DFT results

formula & system & theory & remark & result \\
\hline
O vacancy with added NH near the interface of Al2O3 on cation-terminated In0.5Ga0.5As(001) & 0.1 Å deep in In$_{0.5}$Ga$_{0.5}$As, from interface 1 at its cation-terminated top (001) face bordering Al$_2$O$_3$ & HISS & one site in one model; includes a wider rearrangement of the stack; not checked against measurements & dissociation energy into the defect plus a free NH radical (positive if bound), charge 0 conserved 4.23 eV; binding energy (positive if bound) relative to a free NH radical, Fermi level at the VBM of In$_{0.5}$Ga$_{0.5}$As 4.23 eV; E$_{bind}$ (gas-phase NH radical reference, >0 = bound), E$_F$ at midgap of In$_{0.5}$Ga$_{0.5}$As 4.23 eV; NH dissociation energy to the free NH radical, Fermi level at the conduction-band edge of In$_{0.5}$Ga$_{0.5}$As 4.23 eV \\
V_O–NH complex near the a-HfO$_2$/monolayer WS$_2$ interface & z = 1.1 Å into amorphous HfO$_2$, with z = 0 at interface 1 & r2SCAN+rVV10 & one site in one model; not checked against measurements & dissociation energy into the defect plus a free NH radical (positive if bound), charge +1 conserved 4.61 eV \\
an O vacancy with added NH near the interface of amorphous SiO2 on amorphous InGaZnO4 (model 2) & 5.7 Å into the amorphous SiO2 from interface 2 & r²SCAN & one site in one model; a lower state of another sort isn't counted; not checked against measurements & energy cost of removing the bound NH as a free radical when ε$_F$ lies at the valence band maximum (VBM) of amorphous InGaZnO$_4$ 3.65 eV; NH binding energy referenced to the isolated radical (Fermi level at the center of the amorphous InGaZnO$_4$ bandgap, positive if favorable) 5.16 eV; binding energy relative to an isolated NH radical (positive if bound) with the Fermi level at the conduction band minimum of amorphous InGaZnO$_4$ 6.67 eV \\
O vacancy complexed with NH near the a-SiO$_2$/β-Ga$_2$O$_3$(-201) heterointerface & 1.0 Å inside β-phase Ga$_2$O$_3$ from interface #1 & HISS & one site in one model; not checked against measurements & dissociation energy into the defect plus a free NH radical (positive if bound), charge 0 conserved 5.79 eV; binding energy (positive if bound) relative to a free NH radical (Fermi level at mid-gap of β-Ga2O3) 4.89 eV; binding energy (positive if bound) relative to a free NH radical (Fermi level at the CBM of β-Ga2O3) 5.79 eV \\
V_O–NH complex near the o-Hf$_{0.5}$Zr$_{0.5}$O$_2$(100)/a-SiO$_2$ interface & d = 0.3 Å from interface 1, in the o-Hf$_{0.5}$Zr$_{0.5}$O$_2$ region & HSE06 & one site in one model; a nearby site is lower; a lower state of another sort isn't counted; includes a wider rearrangement of the stack; its depth differs with its charge; not checked against measurements & dissociation energy into the defect plus a free NH radical (positive if bound), charge +2 conserved 1.69 eV \\